Calculated properties

monoclinic As2 Mg1 Mn1 O7 (P2_1/c) / r²SCAN+U / average Bader charge of Mg 1.78 e / average Bader charge of Mn 1.60 e / average Bader charge of As 2.88 e / average Bader charge of O -1.31 e
hexagonal In3 Ir1 Mg3 Pt2 (P-62m) / r2SCAN / Fermi-level DOS including spin-orbit effects 0.35 per eV per atom
orthorhombic Fe1 Nb4 Te4 (Pbam) / r²SCAN+rVV10 / average Bader charge of Fe -0.96 e / average Bader charge of Nb 0.98 e / average Bader charge of Te -0.74 e
tetragonal Mg4 Sr3 Y1 (P4/mmm) / r2SCAN / per-atom electron population of the occupied Y(4d) states 2.6 / Y 4d-band center vs. EF (occupied states) -1.01 eV